{"formula": "SnSiO4", "sg": "Cmmm", "xc": "PBE+D3(BJ)", "calculated smallest direct gap [eV]": 2.151}
{"formula": "In5P2As2Sb(100) surface", "sg": "No. 119", "case": "8.6 Å thin film", "xc": "DFT-PBE", "remark": "doubtful: it includes the strain energy of another functional's geometry", "surface energy [J m⁻²]": 0.47}
{"formula": "Fe2CoNi", "sg": "No. 44", "xc": "MEAM (force field)", "wavenumber of the lowest-lying optical phonon at the Brillouin zone centre (negative if imaginary) [cm^-1]": 139.4}
{"formula": "PtPd2", "sg": "I4/mmm", "case": "(001) surface, 5.9 Å film", "xc": "DFT-PBEsol", "electron work function [eV]": 5.19}